First-principles data

When Cu(0.12% Ta) alloy with 200 nm grains separated by Σ5(100) twist boundaries is calculated with PBE segregation energy in McLean's isotherm, the residual solute content in the grains is 0.084 at%.